HSE06 gives F substituting for C (site 1 of 2) in Nb4WC2N3 (P3m1) (1 in 8) a density of states within about 0.4 eV of the Fermi level of 0.201 states/eV per atom.
r2SCAN-L gives Sc4PSe2S (P2/m) a density of states within about 0.4 eV of the Fermi level of 0.485 states/eV per atom.
HISS predicts that a neutral vacancy on the Fe sublattice (VFe) in PdFe₄Nb (F-43m, #216) (calculated in a cell of 24 atoms) has a density of states within about 0.4 eV of the Fermi level of 0.393 states/eV per atom, a spin polarisation near the Fermi level of -1.65 %, a net spin moment of the cell of 37.39 μB and a largest spin moment on one atom of 3.267 μB.
HSE06 gives an Au atom occupying a Si lattice site (AuSi) in Y₅Si₃ (P6₃/mcm, #193) (site fraction 1/12) a density of states within about 0.4 eV of the Fermi level of 0.510 states/eV per atom.